At the DFT-r2SCAN level, ZnMoO4 [P2/c] shows a depth of the self-trapped hole's level of 1.48 eV, a hole self-trapping energy of 0.42 eV and a depth of the level of a hole self-trapped on O of 1.48 eV. At the DFT-r2SCAN level, Li2SnSiS4 [I-42m, No. 121] shows a depth of the self-trapped hole's level of 1.18 eV and a hole self-trapping energy of 0.23 eV. At the DFT-r2SCAN level, Sm3AuO6 [P-1, No. 2] shows a depth of the self-trapped hole's level of 1.07 eV and a hole self-trapping energy of 0.43 eV. At the DFT-r2SCAN level, Ba2BiTaO6 [C2/m] shows a depth of the self-trapped hole's level of 1.21 eV and a hole self-trapping energy of 0.337 eV. At the r²SCAN+rVV10 level, Al2TeS5 [P1, No. 1] shows a depth of the self-trapped hole's level of 1.05 eV and a hole self-trapping energy of 0.36 eV. At the DFT-r2SCAN level, Bi3NbO7 [C222_1, No. 20] shows a depth of the self-trapped hole's level of 1.26 eV and a hole self-trapping energy of 0.495 eV. According to r²SCAN+rVV10, SrGeO2 [Pmmn] has a depth of the self-trapped hole's level of 0.91 eV and a hole self-trapping energy of 0.336 eV. At the DFT-r2SCAN level, Ga4Ge2O8(OH)F3 [Pc, No. 7] shows a depth of the self-trapped hole's level of 2.29 eV and a hole self-trapping energy of 0.913 eV. According to DFT-r2SCAN, Ba2MgO3 [C2/c, No. 15] has a depth of the self-trapped hole's level of 1.55 eV and a hole self-trapping energy of 0.549 eV. According to r²SCAN+rVV10, SiCCl3F3 [C2/m, No. 12] has a depth of the self-trapped hole's level of 2.65 eV and a hole self-trapping energy of 0.829 eV. At the DFT-r2SCAN level, ScHO [R-3m] shows a depth of the self-trapped hole's level of 1.21 eV and a hole self-trapping energy of 0.302 eV. According to DFT-r2SCAN, Na2ZnV2O7 [P-42_1m, No. 113] has a depth of the self-trapped hole's level of 1.72 eV, a hole self-trapping energy of 0.63 eV and a depth of the level of a hole self-trapped on O of 1.72 eV. At the DFT-r2SCAN level, Ge2ON2 [Cmc2_1, No. 36] shows a depth of the self-trapped hole's level of 1.24 eV and a hole self-trapping energy of 0.40 eV. According to DFT-r2SCAN, Cs3In2Cl9 [R-3c, No. 167] has a depth of the self-trapped hole's level of 2.81 eV and a hole self-trapping energy of 1.08 eV. According to DFT-r2SCAN, Ca2Ge3O8 [C2/m, No. 12] has a depth of the self-trapped hole's level of 2.05 eV and a hole self-trapping energy of 0.813 eV. According to r²SCAN+rVV10, Rb2SiS3 [C2/m] has a depth of the self-trapped hole's level of 1.22 eV and a hole self-trapping energy of 0.383 eV. At the DFT-r2SCAN level, ZnWO4 (zinc tungsten oxide) [P2/c, No. 13] shows a depth of the self-trapped hole's level of 1.52 eV and a hole self-trapping energy of 0.407 eV. According to DFT-r2SCAN, Li4As2O7 (lithium diarsenate) [P-1, No. 2] has a depth of the self-trapped hole's level of 2.72 eV and a hole self-trapping energy of 1.026 eV. At the DFT-r2SCAN level, Ga8O5(BO4)(BO3)3 [Cm] shows a depth of the self-trapped hole's level of 2.52 eV and a hole self-trapping energy of 1.181 eV. According to DFT-r2SCAN, Rb3Nb(O2)4 (rubidium tetraperoxoniobate) [I-42m, No. 121] has a depth of the self-trapped hole's level of 2.56 eV, a hole self-trapping energy of 1.18 eV and a depth of the level of a hole self-trapped on O of 2.56 eV. According to DFT-r2SCAN, CaO3 [Aea2, No. 41] has a depth of the self-trapped hole's level of 1.96 eV and a hole self-trapping energy of 0.721 eV. At the DFT-r2SCAN level, wurtz-stannite Li2CdGeO4 shows a depth of the self-trapped hole's level of 2.15 eV and a hole self-trapping energy of 0.66 eV. At the r²SCAN+rVV10 level, L-antimony(III) oxide fluoride [Pnma, No. 62] shows a depth of the self-trapped hole's level of 1.28 eV and a hole self-trapping energy of 0.212 eV. According to DFT-r2SCAN, BiAl(BO3)2 [C2, No. 5] has a depth of the self-trapped hole's level of 2.43 eV and a hole self-trapping energy of 0.842 eV. According to DFT-r2SCAN, Bi3ScO6 [R-3, No. 148] has a depth of the self-trapped hole's level of 1.15 eV and a hole self-trapping energy of 0.351 eV. At the r²SCAN+rVV10 level, Sr3Ga3N5 [P-1, No. 2] shows a depth of the self-trapped hole's level of 0.51 eV and a hole self-trapping energy of 0.07 eV. According to r²SCAN+rVV10, brannerite-type magnesium metavanadate has a depth of the self-trapped hole's level of 1.81 eV and a hole self-trapping energy of 0.459 eV. At the DFT-r2SCAN level, Ra2WO5 [P1, No. 1] shows a depth of the self-trapped hole's level of 1.56 eV, a hole self-trapping energy of 0.73 eV and a depth of the level of a hole self-trapped on O of 1.56 eV. According to DFT-r2SCAN, CsHf2Sb3O12 [R-3c, No. 167] has a depth of the self-trapped hole's level of 3.08 eV and a hole self-trapping energy of 1.312 eV. At the DFT-r2SCAN level, Li13P4N10Br3 [Fm-3m, No. 225] shows a depth of the self-trapped hole's level of 1.55 eV and a hole self-trapping energy of 0.51 eV. According to DFT-r2SCAN, KSrVO4 [P212121] has a depth of the self-trapped hole's level of 1.81 eV, a hole self-trapping energy of 0.52 eV and a depth of the level of a hole self-trapped on O of 1.81 eV. At the DFT-r2SCAN level, Sr2SiS4 [P2_1/m, No. 11] shows a depth of the self-trapped hole's level of 1.92 eV and a hole self-trapping energy of 0.54 eV.